| Crystal | Space group | System | Theory | Remark | Result |
|---|---|---|---|---|---|
| InGa₃Se₃S | #156 | pressure: 3 GPa | PBEsol+D3(BJ) | - | hole conductivity effective mass (directional harmonic mean) 0.194 m0 |
| rock salt NaI | - | - | WC | - | hole conductivity effective mass (directional harmonic mean) 0.756 m0 |
| CsPbF₃ | #221 | cell parameters taken from CsCaF₃ | PBEsol | doubtful | hole conductivity effective mass (directional harmonic mean) 0.199 m0 |
| YSc2In2N5 | R-3m | +1.6% biaxial strain in the (0001) plane, other dimensions held | PBEsol | - | hole conductivity effective mass (directional harmonic mean) 0.418 m0; strain energy 8.696 meV atom⁻¹; avg. in-plane stress (+ = tension) 7.020 GPa |
| Sr₂Bi₂O₄BrCl | #38 | -2.25% (001) biaxial strain | PBEsol | - | hole conductivity effective mass (directional harmonic mean) 2.507 m0 |
| PdP2 | C2/c | +1.5% biaxial strain in the (001) plane, other dimensions held | LDA | - | hole conductivity effective mass (directional harmonic mean) 0.781 m0; strain energy 7.047 meV atom⁻¹; avg. in-plane stress (+ = tension) 4.495 GPa |
| ordered MoS₁.₅Te₀.₅ | - | isolated sheet, ε_biax = +1.5% in plane | PBE | - | hole conductivity effective mass (directional harmonic mean) 2.784 m0 |
| Rb₃Au₃Sb₂ | #166 | -2.25% [0001] uniaxial strain | RPBE | - | hole conductivity effective mass (directional harmonic mean) 0.502 m0 |
| SrAl₂ZrO₆ | #123 | - | PBEsol | - | hole conductivity effective mass (directional harmonic mean) 0.771 m0 |
| ordered AlAs₀.₇₅Sb₀.₂₅ | #25 | - | PBE | doubtful | hole conductivity effective mass (directional harmonic mean) 0.371 m0 |
| InAlAs2 | P3m1 | +3.6% uniaxial strain along [0001] | GLLB-SC | - | hole conductivity effective mass (directional harmonic mean) 0.173 m0 |
| InGa₂Al₃N₆ | #156 | shear strain of +2.25% between the [11̄00] and [0001] directions | PBEsol | - | hole conductivity effective mass (directional harmonic mean) 0.666 m0; strain energy 1.501 meV atom⁻¹; shear stress component 1.843 GPa |